Crystal & Space group & Case & Method & Remark & Result & expt. \\
\hline
Sc5GaN6 & Cm, No. 8 & - & PET-OMAD-S (machine-learned potential) & - & Voigt–Reuss–Hill shear modulus 47.25 GPa; modulus of elasticity (Hill average) 128.0 GPa; highest Gamma-point phonon wavenumber of the calculated cell 597.1 cm^-1; energy of mixing ΔE_mix (reference states: GaN and ScN, both in space group F-43m) 30.26 meV atom⁻¹; Hill-averaged Poisson ratio 0.354; speed of sound (longitudinal, polycrystalline) 7.398 km s⁻¹ & - \\
BaNi & P63/mmc, No. 194 & - & HSE03 & without LO-TO splitting & ω_max(Γ) 209 cm^-1 & - \\
CrB-type ZrSi & - & - & HSE06 & - & mean density of states in a window of roughly ±0.2 eV centred on E_F 0.209 states/eV per atom & - \\
PtSi4C4Sn & P3m1 & +0.5% biaxial strain in the (11-20) plane & r2SCAN & - & mean density of states in a window of roughly ±0.2 eV centred on E_F 0.134 states/eV per atom; strain energy per atom 0.769 meV atom⁻¹; avg. in-plane stress (+ = tension) 2.019 GPa & - \\
ZrNbTi2Si4 & Pm, No. 6 & - & HSE06 & - & mean density of states in a window of roughly ±0.2 eV centred on E_F 0.390 states/eV per atom & - \\
Cu7Al & Fm-3m, No. 225 & - & r2SCAN & - & lowest zone-centre optic mode frequency (negative when imaginary) 108.5 cm^-1 & - \\
Na2ThAu2Se4 & C2/m, No. 12 & - & MGGAC & - & conduction-band effective mass 0.34 m0 & - \\
Pb2TiNbO6 & P4/mmm, No. 123 & -1% (001) biaxial strain & r2SCAN & without LO-TO splitting & ω_max(Γ) 597 cm^-1 & - \\
TaMoNiPt & Pmmm, No. 47 & - & HSE06 & - & volume per atom 15 Å3/atom & - \\
VGa & Cmcm, No. 63 & - & PBEsol & - & formation energy from the elements -0.2 eV/atom & - \\
Ni3N & P6322, No. 182 & - & r2SCAN & without LO-TO splitting & ω_max(Γ) 623 cm^-1 & - \\
CaLa2Te3 & P-3m1, No. 164 & - & r2SCAN & - & crystal density 5.754 g/cm³; mean nearest-neighbour (NN) spacing 3.190 Å; unit-cell parameter a 4.556 Å; unit-cell parameter c 11.25 Å; avg. NN distance at the La site (6 neighbors) 3.253 Å & - \\
elpasolite-type Cs2KAgF6 & - & - & r2SCAN & - & crystal density 4.477 g/cm³; mean nearest-neighbour (NN) spacing 2.365 Å; unit-cell parameter a 9.211 Å; avg. NN distance at the Ag site (6 neighbors) 2.086 Å & a = 9.175 Å (cubic) \\
Ag2ZnSnS3Se & P1 & - & r²SCAN+SOC & - & calculated minimum direct energy gap 0.828 eV & - \\
ordered NbGa0.5Al1.5 & R-3m, No. 166 & - & PBEsol & - & mean density of states in a window of roughly ±0.2 eV centred on E_F 0.583 states/eV per atom; Voigt–Reuss–Hill shear modulus 91.36 GPa; modulus of elasticity (Hill average) 227.6 GPa; second-order elastic constant C11 264.4 GPa; second-order elastic constant C12 87.94 GPa; second-order elastic constant C13 87.21 GPa & - \\
NaLiCdSnS3Se & P1 & - & PBEsol & - & polycrystalline shear wave velocity 1.703 km s⁻¹; Debye temperature (elastic) 195.1 K & - \\